Cs3NaS4 (Immm) / AM05 / electron effective mass m* 0.56 mₑ
Mg4Zn2S3Te3 (P3m1) / AM05 / electron effective mass m* 0.20 mₑ
C6H8B2O4 (P-1) / r2SCAN+D3(BJ) / electron effective mass m* 1.33 mₑ
Cs2Rb2TeSe (Aem2) / DFT (r2SCAN) / electron effective mass m* 0.33 mₑ
YBrClI (P-1) / HSE06+D3(BJ) / electron effective mass m* 1.11 mₑ
Zn2SSe (Cm), -1% uniaxial strain along [100] / MS2 / electron effective mass m* 0.16 mₑ
Ga2SeSTe (Cc), +3% shear strain between [010] and [001] / DFT (r2SCAN) (remark: doubtful) / electron effective mass m* 0.40 mₑ
CS2 (Cmce), at 4 GPa / r2SCAN+rVV10 / electron effective mass m* 0.84 mₑ
In2O6BrCl (R3m) / BLYP / electron effective mass m* 0.75 mₑ
PbZnOTe (P6_3mc) / TM (remark: doubtful: the cell isn't fully relaxed) / electron effective mass m* 0.34 mₑ
AlSiO3 (P-31m), +2% uniaxial strain along [1-100] / DFT (r2SCAN) (remark: doubtful) / electron effective mass m* 1.22 mₑ
C18H12N2Te2 (C2) / HSE06+D3(BJ) / electron effective mass m* 1.06 mₑ
gallium aluminum nitride Ga7AlN8 (Cm), at 2 GPa / mBJ / electron effective mass m* 0.26 mₑ
lanthanum tantalum niobium oxide La2TaNbO8 (C2), +1.6% biaxial strain in the (100) plane, other dimensions held / DFT-PBEsol (remark: doubtful) / electron effective mass m* 3.00 mₑ
C7H8S (P21), at 2 GPa / r2SCAN+rVV10 / electron effective mass m* 1.15 mₑ
silver vanadium oxide AgVO3 (R-3) / DFT (LDA) / electron effective mass m* 2.26 mₑ
potassium lead tantalum oxide K2PbTa2O7 (I4/mmm) / DFT (LDA) / electron effective mass m* 0.44 mₑ
SrNiSeO6 (P312) / revTPSS / electron effective mass m* 2.11 mₑ
C14H4S12 (P21) / rVV10 / electron effective mass m* 3.76 mₑ
TaI3Br (C2/m) / r2SCAN+D3(BJ) / electron effective mass m* 1.39 mₑ
cesium tantalum niobium oxide Cs4Ta3NbO12 (Im-3m) / DFT-PBEsol / electron effective mass m* 0.39 mₑ
CuAl2SbSe2 (I-4m2) / DFT (r2SCAN) / electron effective mass m* 0.15 mₑ
orthorhombic WO3 (Pbcn), +1.2% uniaxial strain along [001] / DFT-PBEsol / electron effective mass m* 0.35 mₑ [observed: unstrained WO3 (P21/c): electron mass = 0.9 m_e (298 K, approximate value)]
yttrium zirconium selenide Y2Zr2Se7 (C2/m) / optB88-vdW (remark: doubtful) / electron effective mass m* 1.26 mₑ